Relaxed structures from a DFT study of interstitial Ag at the 90° Shockley partial in Ge (Fd-3m)

They can include metastable forms and reference structures, such as a clean host or a free molecule. Learned potentials proposed many of the starting structures, and made any amorphous part.

The defect in the dipole's cell (AgGe576), relaxed in r2SCAN:
577
Lattice="19.6782 -19.7375 0.0104 21.9969 19.7375 -0.0297 0 0 16.0607" pbc="T T T"
Ge 20.513 -16.851 0.02
Ge 22.793 -16.015 0.016
Ge 15.739 -13.557 0.017
Ge 22.698 -13.557 0.012
Ge 18.057 -12.731 0.018
Ge 24.977 -12.692 0.008
Ge 11.008 -10.291 0.016
Ge 18.022 -10.265 0.012
Ge 24.947 -10.25 0.005
Ge 20.344 -9.447 0.01
Ge 20.371 -6.986 0.01
Ge 27.266 -6.994 -0.003
Ge 15.729 -6.155 0.004
Ge 22.695 -6.163 0.006
Ge 29.573 -6.193 0.018
Ge 8.613 -6.141 0.006
Ge 15.83 -3.686 0.003
Ge 22.796 -3.702 0.007
Ge 29.607 -3.747 0.032
Ge 3.832 -2.875 0.018
Ge 18.202 -2.876 0.003
Ge 25.126 -2.878 0
Ge 18.518 -0.424 0.008
Ge 1.141 0.42 0.037
Ge 20.85 0.421 -0.009
Ge 35.531 2.837 0.021
Ge 7.675 2.919 -0.006
Ge 21.15 2.872 -0.002
Ge 14.358 3.021 0.014
Ge 30.617 3.591 0.038
Ge 23.496 3.705 -0.002
Ge 37.835 3.716 0.004
Ge 16.661 3.766 0
Ge 30.65 6.094 0.011
Ge 16.722 6.202 0.003
Ge 23.609 6.166 -0.005
Ge 32.998 6.941 -0.007
Ge 19.027 7.008 -0.005
Ge 25.951 6.977 -0.002
Ge 25.983 9.446 -0.007
Ge 12.16 9.456 -0.014
Ge 19.048 9.456 -0.002
Ge 14.46 10.252 0.021
Ge 21.352 10.28 -0.009
Ge 28.315 10.264 0.003
Ge 21.319 12.736 -0.009
Ge 28.291 12.742 -0.01
Ge 16.721 13.505 -0.017
Ge 23.622 13.564 -0.014
Ge 23.527 16.024 -0.013
Ge 18.897 16.834 -0.012
Ge 3.504 -0.412 0.083
Ge 7.951 0.452 0.069
Ge 14.434 12.683 0.057
Ge 31.92 -2.991 0.159
Ge 13.925 0.643 0.273
Ge 32.486 -0.66 0.727
Ge 11.605 0.65 1.301
Ge 34.793 -0.637 1.753
Ge 11.044 3.002 1.839
Ge 12.197 -6.077 1.943
Ge 12.233 -3.573 1.871
Ge 24.325 0.412 1.946
Ge 8.718 7.068 1.937
Ge 17.055 -16.85 2.027
Ge 19.348 -16.01 2.027
Ge 19.238 -13.553 2.021
Ge 26.126 -13.525 2
Ge 14.507 -12.787 2.023
Ge 21.54 -12.729 2.017
Ge 14.503 -10.291 2.011
Ge 21.503 -10.272 2.013
Ge 28.377 -10.249 1.982
Ge 16.841 -9.458 2.022
Ge 30.69 -9.496 2.001
Ge 9.838 -9.431 2.024
Ge 23.806 -9.439 2.014
Ge 30.681 -7.078 2.009
Ge 16.873 -6.979 2.023
Ge 23.83 -6.988 2.013
Ge 9.844 -6.922 2.01
Ge 19.217 -6.167 2.019
Ge 26.139 -6.171 2.005
Ge 5.035 -3.687 2.031
Ge 19.321 -3.7 2.022
Ge 26.228 -3.719 2.007
Ge 35.224 -3.026 2.011
Ge 21.669 -2.873 2.012
Ge 28.538 -2.914 2.045
Ge 7.355 -2.825 2.041
Ge 14.676 -2.812 1.989
Ge 28.792 -0.454 1.968
Ge 21.956 -0.419 1.994
Ge 17.491 0.427 2.038
Ge 39.382 0.424 1.994
Ge 4.27 2.888 2.016
Ge 17.719 2.884 2.013
Ge 24.653 2.863 1.992
Ge 34.171 3.543 2.01
Ge 20.04 3.708 2.009
Ge 27.046 3.654 1.993
Ge 6.513 3.771 1.98
Ge 13.273 3.899 1.995
Ge 27.128 6.134 1.995
Ge 34.162 6.064 1.997
Ge 20.147 6.164 2.003
Ge 13.3 6.303 2.009
Ge 29.489 6.929 2.034
Ge 15.61 7.034 2.011
Ge 22.466 6.995 2.002
Ge 29.507 9.433 2.008
Ge 15.613 9.46 2.023
Ge 22.501 9.457 2.002
Ge 17.904 10.28 2.005
Ge 24.822 10.281 1.999
Ge 17.868 12.724 2.004
Ge 24.797 12.748 1.997
Ge 20.154 13.555 1.998
Ge 27.117 13.582 1.998
Ge 20.056 16.005 1.993
Ge 22.333 16.848 1.992
Ge 22.027 19.31 2.004
Ge 32.971 -6.289 2.102
Ge 15.178 -0.382 2.083
Ge 4.677 0.438 2.088
Ge 31.71 2.766 2.108
Ge 32.959 -3.869 2.162
Ge 7.089 -0.354 2.195
Ge 31.078 0.364 2.412
Ge 11.743 -0.355 3.605
Ge 35.78 0.364 3.829
Ge 11.129 -2.762 3.908
Ge 38.187 -0.438 3.937
Ge 27.658 0.384 3.948
Ge 9.89 3.855 3.86
Ge 9.874 6.278 3.92
Ge 20.519 -16.848 4.033
Ge 22.797 -16.007 4.033
Ge 15.731 -13.577 4.023
Ge 22.693 -13.557 4.025
Ge 18.051 -12.745 4.026
Ge 24.98 -12.727 4.018
Ge 11.006 -10.295 4.026
Ge 18.022 -10.279 4.023
Ge 24.939 -10.284 4.016
Ge 20.344 -9.458 4.021
Ge 27.231 -9.467 3.998
Ge 13.335 -9.424 4.01
Ge 20.374 -6.996 4.02
Ge 27.231 -7.04 4.01
Ge 13.35 -6.919 3.984
Ge 29.54 -6.309 4.012
Ge 22.693 -6.165 4.018
Ge 8.682 -6.053 4.029
Ge 15.712 -6.126 4.028
Ge 29.567 -3.905 4.025
Ge 36.337 -3.776 4.044
Ge 22.794 -3.709 4.014
Ge 15.786 -3.645 4.035
Ge 8.671 -3.533 4.02
Ge 3.801 -2.885 4.029
Ge 18.18 -2.861 4.031
Ge 25.115 -2.884 4.009
Ge 3.481 -0.421 4.035
Ge 25.344 -0.428 3.986
Ge 1.155 0.427 4.013
Ge 20.867 0.419 4.037
Ge 28.162 2.815 4.033
Ge 35.496 2.833 3.982
Ge 14.295 2.91 3.979
Ge 21.163 2.873 4.013
Ge 7.625 3.018 4.014
Ge 16.606 3.714 4.016
Ge 23.511 3.701 4.002
Ge 37.817 3.692 3.993
Ge 16.7 6.167 4.018
Ge 23.621 6.167 4.004
Ge 32.997 6.935 4.012
Ge 19.009 6.985 4.009
Ge 25.965 6.983 4.001
Ge 12.161 7.072 4.013
Ge 19.038 9.435 4.007
Ge 12.153 9.49 4.02
Ge 26.002 9.462 4.001
Ge 14.467 10.239 4.039
Ge 21.34 10.271 4.009
Ge 28.339 10.299 4.008
Ge 21.308 12.728 4.006
Ge 28.338 12.794 4
Ge 16.72 13.52 4.023
Ge 23.61 13.554 4.002
Ge 23.505 16.012 3.998
Ge 18.903 16.847 3.999
Ge 18.496 -0.408 4.087
Ge 14.035 0.45 4.061
Ge 30.602 3.587 4.139
Ge 30.644 6.09 4.073
Ge 14.451 12.659 4.073
Ge 31.797 -3.009 4.175
Ge 8.054 0.63 4.299
Ge 31.226 -0.657 4.694
Ge 10.363 0.642 5.34
Ge 28.917 -0.648 5.752
Ge 34.898 -0.451 5.934
Ge 39.359 0.415 5.943
Ge 10.924 2.983 5.868
Ge 17.025 -16.859 6.035
Ge 19.327 -16.024 6.039
Ge 19.227 -13.564 6.037
Ge 26.124 -13.51 6.039
Ge 14.556 -12.734 6.03
Ge 21.531 -12.74 6.034
Ge 14.528 -10.257 6.014
Ge 21.492 -10.283 6.032
Ge 28.384 -10.259 6
Ge 23.795 -9.457 6.023
Ge 30.683 -9.463 6.036
Ge 9.837 -9.439 6.036
Ge 16.861 -9.443 6.028
Ge 16.889 -6.974 6.024
Ge 23.812 -7.01 6.026
Ge 30.677 -7.043 6.043
Ge 9.844 -6.934 6.032
Ge 19.23 -6.165 6.026
Ge 26.117 -6.206 6.017
Ge 12.191 -6.086 6.009
Ge 26.173 -3.77 6.019
Ge 5.018 -3.708 6.024
Ge 19.338 -3.704 6.025
Ge 12.219 -3.585 5.982
Ge 28.475 -3.025 6.004
Ge 21.684 -2.873 6.024
Ge 35.167 -2.92 6.024
Ge 7.32 -2.821 6.017
Ge 21.981 -0.421 6.035
Ge 24.314 0.425 6.014
Ge 4.275 2.9 6.028
Ge 17.704 2.875 6.026
Ge 24.633 2.877 6.019
Ge 13.234 3.744 5.996
Ge 20.035 3.701 6.017
Ge 27.006 3.688 6.019
Ge 34.315 3.679 6.021
Ge 6.524 3.794 6.042
Ge 13.268 6.189 6.005
Ge 20.143 6.162 6.017
Ge 27.111 6.158 6.019
Ge 34.232 6.153 6.013
Ge 8.733 7.046 5.955
Ge 15.575 6.99 6.027
Ge 22.467 6.985 6.012
Ge 29.463 6.972 6.044
Ge 15.595 9.429 6.044
Ge 22.5 9.447 6.012
Ge 29.497 9.459 6.023
Ge 17.896 10.244 6.017
Ge 24.821 10.268 6.01
Ge 17.872 12.686 6.012
Ge 24.792 12.735 6.006
Ge 20.15 13.555 6.012
Ge 27.109 13.564 6.007
Ge 20.06 16.014 6.008
Ge 22.341 16.852 6.007
Ge 22.045 19.319 5.983
Ge 32.978 -6.274 6.083
Ge 32.952 -3.855 6.131
Ge 14.63 -2.812 6.067
Ge 6.808 -0.383 6.127
Ge 4.506 0.434 6.066
Ge 17.316 0.432 6.095
Ge 31.991 2.814 6.118
Ge 14.891 -0.344 6.201
Ge 32.617 0.403 6.367
Ge 10.229 -0.387 7.617
Ge 27.943 0.345 7.849
Ge 10.851 -2.799 7.914
Ge 36.058 0.427 7.882
Ge 9.891 3.843 7.909
Ge 20.512 -16.852 8.046
Ge 22.792 -16.015 8.044
Ge 15.74 -13.553 8.045
Ge 22.697 -13.558 8.041
Ge 18.058 -12.729 8.046
Ge 24.975 -12.693 8.038
Ge 11.01 -10.29 8.046
Ge 18.023 -10.263 8.042
Ge 24.945 -10.252 8.034
Ge 13.346 -9.448 8.025
Ge 20.344 -9.447 8.04
Ge 27.246 -9.438 8.008
Ge 13.376 -6.96 8
Ge 20.372 -6.985 8.04
Ge 27.261 -7 8.025
Ge 15.73 -6.155 8.033
Ge 22.696 -6.163 8.035
Ge 29.567 -6.204 8.046
Ge 8.613 -6.14 8.037
Ge 29.593 -3.762 8.049
Ge 36.324 -3.804 8
Ge 8.529 -3.664 8.026
Ge 15.83 -3.686 8.033
Ge 22.798 -3.701 8.036
Ge 3.832 -2.875 8.047
Ge 18.202 -2.876 8.033
Ge 25.13 -2.878 8.025
Ge 18.517 -0.424 8.038
Ge 25.513 -0.434 7.96
Ge 38.347 -0.436 7.983
Ge 20.85 0.421 8.018
Ge 28.209 2.816 7.985
Ge 7.675 2.919 8.024
Ge 21.15 2.873 8.028
Ge 35.529 2.852 8.033
Ge 14.358 3.021 8.045
Ge 30.616 3.605 8.047
Ge 23.496 3.705 8.026
Ge 37.837 3.72 8.028
Ge 16.66 3.766 8.031
Ge 30.65 6.103 8.034
Ge 16.721 6.202 8.034
Ge 23.61 6.166 8.025
Ge 9.866 6.264 7.964
Ge 33.001 6.941 8.02
Ge 12.165 7.037 8.007
Ge 19.027 7.007 8.027
Ge 25.951 6.978 8.027
Ge 25.983 9.447 8.024
Ge 12.158 9.458 8.015
Ge 19.048 9.455 8.029
Ge 21.352 10.28 8.019
Ge 28.316 10.264 8.035
Ge 21.319 12.735 8.015
Ge 28.291 12.742 8.021
Ge 16.721 13.5 8.009
Ge 23.622 13.565 8.015
Ge 23.527 16.025 8.013
Ge 18.893 16.833 8.013
Ge 3.503 -0.412 8.11
Ge 1.139 0.42 8.059
Ge 7.951 0.452 8.1
Ge 14.457 10.255 8.052
Ge 14.43 12.688 8.086
Ge 31.899 -3.007 8.163
Ge 13.924 0.643 8.303
Ge 32.448 -0.658 8.604
Ge 11.605 0.651 9.333
Ge 34.805 -0.665 9.645
Ge 12.234 -3.574 9.902
Ge 11.043 3.003 9.869
Ge 26.126 -13.525 10.03
Ge 21.541 -12.73 10.047
Ge 14.503 -10.289 10.041
Ge 21.502 -10.273 10.043
Ge 28.376 -10.248 10.013
Ge 30.69 -9.495 10.032
Ge 23.804 -9.441 10.044
Ge 30.679 -7.077 10.039
Ge 23.827 -6.991 10.043
Ge 9.845 -6.924 10.04
Ge 19.218 -6.167 10.049
Ge 26.136 -6.178 10.035
Ge 12.197 -6.079 9.974
Ge 26.219 -3.726 10.036
Ge 35.215 -3.037 10.028
Ge 21.67 -2.873 10.04
Ge 14.676 -2.813 10.019
Ge 28.752 -0.478 10.004
Ge 21.957 -0.419 10.019
Ge 24.328 0.411 9.963
Ge 39.388 0.432 10.002
Ge 4.269 2.889 10.045
Ge 17.719 2.883 10.043
Ge 24.654 2.863 10.02
Ge 34.18 3.537 10.039
Ge 20.04 3.707 10.038
Ge 27.048 3.651 10.014
Ge 6.513 3.771 10.01
Ge 13.272 3.9 10.026
Ge 27.129 6.133 10.023
Ge 34.165 6.063 10.026
Ge 20.147 6.164 10.034
Ge 13.299 6.305 10.039
Ge 15.609 7.036 10.042
Ge 22.466 6.996 10.032
Ge 8.718 7.068 9.967
Ge 29.508 9.43 10.04
Ge 22.501 9.458 10.031
Ge 17.904 10.281 10.036
Ge 24.822 10.281 10.029
Ge 17.867 12.725 10.033
Ge 24.797 12.748 10.027
Ge 20.156 13.548 10.024
Ge 27.117 13.582 10.029
Ge 20.061 15.997 10.01
Ge 22.336 16.847 10.019
Ge 22.031 19.31 10.029
Ge 17.054 -16.843 10.055
Ge 19.35 -16.009 10.055
Ge 19.238 -13.552 10.05
Ge 14.509 -12.785 10.051
Ge 16.842 -9.457 10.052
Ge 9.839 -9.433 10.055
Ge 16.873 -6.978 10.053
Ge 32.965 -6.277 10.132
Ge 5.035 -3.686 10.061
Ge 19.322 -3.7 10.051
Ge 28.534 -2.939 10.073
Ge 7.355 -2.825 10.072
Ge 15.178 -0.383 10.113
Ge 4.674 0.438 10.118
Ge 17.49 0.426 10.068
Ge 31.701 2.781 10.12
Ge 29.491 6.925 10.064
Ge 15.611 9.463 10.054
Ge 32.938 -3.849 10.186
Ge 7.087 -0.353 10.225
Ge 31.052 0.37 10.347
Ge 11.743 -0.355 11.635
Ag 33.347 0.088 11.652
Ge 11.129 -2.762 11.938
Ge 35.913 0.406 11.907
Ge 9.889 3.856 11.891
Ge 24.979 -12.729 12.048
Ge 24.936 -10.286 12.047
Ge 27.228 -9.471 12.029
Ge 13.335 -9.425 12.041
Ge 27.225 -7.046 12.042
Ge 13.35 -6.921 12.015
Ge 29.535 -6.321 12.047
Ge 22.693 -6.166 12.049
Ge 22.792 -3.71 12.044
Ge 25.113 -2.888 12.04
Ge 38.282 -0.474 11.974
Ge 25.324 -0.431 12.012
Ge 1.153 0.428 12.043
Ge 27.63 0.402 11.969
Ge 14.295 2.91 12.009
Ge 21.163 2.872 12.042
Ge 35.521 2.866 12.027
Ge 7.624 3.018 12.044
Ge 16.607 3.714 12.046
Ge 23.511 3.701 12.03
Ge 37.841 3.716 12.027
Ge 16.7 6.167 12.047
Ge 23.622 6.167 12.033
Ge 9.874 6.279 11.951
Ge 32.998 6.927 12.044
Ge 19.009 6.985 12.04
Ge 25.966 6.982 12.029
Ge 12.161 7.074 12.044
Ge 19.038 9.437 12.038
Ge 26.003 9.461 12.03
Ge 21.341 10.271 12.039
Ge 28.34 10.296 12.04
Ge 21.308 12.728 12.036
Ge 28.339 12.792 12.03
Ge 23.61 13.554 12.032
Ge 23.506 16.011 12.027
Ge 18.918 16.812 12.027
Ge 20.518 -16.847 12.064
Ge 22.796 -16.008 12.063
Ge 15.739 -13.559 12.055
Ge 22.692 -13.558 12.055
Ge 18.059 -12.737 12.057
Ge 11.007 -10.3 12.058
Ge 18.025 -10.273 12.054
Ge 20.346 -9.455 12.052
Ge 20.374 -6.995 12.051
Ge 8.681 -6.054 12.059
Ge 15.712 -6.128 12.059
Ge 29.551 -3.918 12.062
Ge 36.333 -3.765 12.071
Ge 15.786 -3.646 12.065
Ge 8.671 -3.533 12.05
Ge 3.801 -2.884 12.059
Ge 18.18 -2.862 12.061
Ge 3.479 -0.42 12.066
Ge 18.497 -0.409 12.115
Ge 14.036 0.45 12.091
Ge 20.867 0.418 12.063
Ge 28.158 2.825 12.061
Ge 30.646 6.078 12.103
Ge 12.153 9.492 12.052
Ge 14.466 10.247 12.069
Ge 14.448 12.67 12.104
Ge 16.718 13.526 12.051
Ge 31.779 -3.025 12.227
Ge 30.606 3.57 12.176
Ge 8.053 0.63 12.329
Ge 31.137 -0.699 12.831
Ge 10.363 0.642 13.369
Ge 28.808 -0.639 13.812
Ge 10.924 2.983 13.898
Ge 14.526 -10.259 14.047
Ge 28.385 -10.258 14.032
Ge 12.191 -6.088 14.039
Ge 12.219 -3.585 14.012
Ge 28.47 -3.035 14.046
Ge 7.318 -2.821 14.047
Ge 34.936 -0.439 14.028
Ge 24.305 0.426 14.046
Ge 39.372 0.424 13.999
Ge 24.63 2.877 14.049
Ge 13.234 3.744 14.026
Ge 20.036 3.7 14.047
Ge 34.229 6.146 14.049
Ge 13.268 6.189 14.035
Ge 20.144 6.161 14.046
Ge 27.11 6.159 14.049
Ge 8.734 7.048 13.986
Ge 22.468 6.985 14.042
Ge 22.5 9.447 14.043
Ge 17.896 10.248 14.047
Ge 24.821 10.267 14.04
Ge 17.87 12.691 14.044
Ge 24.792 12.734 14.036
Ge 20.152 13.55 14.045
Ge 27.109 13.564 14.036
Ge 20.067 16.005 14.05
Ge 22.345 16.851 14.038
Ge 22.055 19.318 14.02
Ge 17.029 -16.851 14.072
Ge 19.332 -16.023 14.073
Ge 19.228 -13.562 14.069
Ge 26.125 -13.509 14.07
Ge 14.554 -12.737 14.064
Ge 21.532 -12.74 14.066
Ge 21.492 -10.283 14.063
Ge 23.795 -9.459 14.055
Ge 30.685 -9.461 14.069
Ge 9.837 -9.441 14.066
Ge 16.86 -9.444 14.059
Ge 16.888 -6.975 14.055
Ge 23.809 -7.011 14.058
Ge 30.68 -7.04 14.078
Ge 9.844 -6.935 14.062
Ge 32.981 -6.268 14.121
Ge 19.229 -6.165 14.057
Ge 26.115 -6.21 14.051
Ge 26.164 -3.774 14.054
Ge 5.017 -3.708 14.054
Ge 19.337 -3.704 14.055
Ge 21.683 -2.874 14.055
Ge 35.177 -2.913 14.061
Ge 14.63 -2.813 14.098
Ge 21.974 -0.421 14.065
Ge 4.505 0.434 14.098
Ge 17.318 0.431 14.124
Ge 4.274 2.901 14.059
Ge 17.705 2.875 14.055
Ge 27.002 3.69 14.051
Ge 34.315 3.666 14.07
Ge 6.523 3.794 14.073
Ge 15.575 6.991 14.056
Ge 29.466 6.963 14.078
Ge 15.594 9.431 14.072
Ge 29.498 9.452 14.054
Ge 32.96 -3.844 14.178
Ge 6.807 -0.383 14.157
Ge 14.893 -0.345 14.231
Ge 31.989 2.793 14.17
Ge 32.594 0.377 14.515
Ge 10.229 -0.387 15.646
Ge 10.85 -2.799 15.944
Ge 27.904 0.363 15.918
Ge 9.891 3.842 15.94
Ge 27.249 -9.434 16.04
Ge 13.375 -6.961 16.031
Ge 36.327 -3.797 16.042
Ge 25.491 -0.432 15.996
Ge 38.349 -0.435 16.029
Ge 36.051 0.402 16.012
Ge 28.202 2.826 16.02
Ge 9.866 6.264 15.995
Ge 12.165 7.036 16.038
Ge 13.344 -9.449 16.057
Ge 8.528 -3.664 16.056
